Simulation summary

- 180° domain wall on (010) in polar orthorhombic (Pca21) ZrO2, with the tetragonal pattern reversed and the polar layers shifted by half a cell, strained across the polar axis by 0% along a and +3% along b: PBEsol (remark: not checked against measurements) ΔP across the domain wall with O confined to its cation tetrahedron 99.2 μC/cm²